{"formula": "Ga3AlP2Sb2", "sg": "P3m1", "case": "-2% uniaxial strain along [11-20]", "xc": "PET-OMat-S (machine-learned potential)", "remark": "without LO-TO splitting", "ω_max(Γ) [cm⁻¹]": 400}
{"formula": "CoNiB₂", "sg": "Amm2, no. 38", "xc": "DFT-r2SCAN", "λe-ph": 0.356, "electron mean free path at 300 K [nm]": 6.106}
{"formula": "MoMnFeAl", "sg": "P4mm", "case": "+2.4% biaxial strain in the (100) plane", "xc": "DFT-HSE06", "remark": "without LO-TO splitting", "ω_max(Γ) [cm⁻¹]": 362}
{"formula": "PtNi4", "sg": "I4/m", "case": "-1.5% uniaxial strain along [110]", "xc": "DFT-HSE06", "density of states within about 0.2 eV of the Fermi energy [states/eV per atom]": 0.297, "spin polarisation in the vicinity of the Fermi level [%]": -26.61, "largest local magnetic moment (spin contribution) [Bohr magnetons]": 1.094, "strain energy Es [meV atom⁻¹]": 0.098, "uniaxial normal stress (compression negative) [GPa]": 0.019}
{"formula": "Au₂TiAl", "sg": "P4/mmm, no. 123", "xc": "WC", "remark": "doubtful: the run may have ended in a false, metastable or unconverged electronic or spin state", "density of states within about 0.2 eV of the Fermi energy [states/eV per atom]": 0.838, "Fermi velocity averaged over the Fermi surface [10⁵ m/s]": 4.152, "largest local magnetic moment (spin contribution) [Bohr magnetons]": 0.000}
{"formula": "Sr₃Ta₂O₈", "sg": "R-3m, no. 166", "xc": "SevenNet-0 (machine-learned potential)", "volume per atom [Å³/atom]": 16.3}
{"formula": "Li₅PS", "sg": "P4/mmm, no. 123", "case": "+0.8% uniaxial strain along [001]", "xc": "r2SCAN+D3(BJ)-ATM", "remark": "without LO-TO splitting", "ω_max(Γ) [cm⁻¹]": 497}
{"formula": "RbLi₂Bi", "sg": "R3m, no. 160", "case": "on the lattice of RbLi2Sb", "xc": "DFT-PBEsol", "density of states within about 0.2 eV of the Fermi energy [states/eV per atom]": 0.054}
{"formula": "FeNi₇", "sg": "Fm-3m, no. 225", "xc": "DFT-r2SCAN", "volume per atom [Å³/atom]": 10.7}
{"formula": "Ga5N4Sb", "sg": "I-4m2", "xc": "GFN1-xTB (tight binding)", "remark": "without LO-TO splitting", "ω_max(Γ) [cm⁻¹]": 494}
{"formula": "ZrTaNb₂Ge₂", "sg": "P4mm, no. 99", "xc": "DFT-PBEsol", "lowest q = 0 optical phonon frequency ν_opt (minus sign if imaginary) [cm⁻¹]": 81.46}
{"formula": "PbSn₄O₉", "sg": "C2, no. 5", "xc": "DFT (LDA)", "directional harmonic mean hole mass ⟨1/mh*⟩⁻¹ [m0]": 2.206}